zirconium(IV) oxide, (010)-oriented film, about 10 Å thick | HSE06@PBE | theoretical E_g: 5.0 eV
(11-20) ZnHgMgS3 surface (P3m1), 4.0 Å film | HSE06@PBE | theoretical E_g: 3.9 eV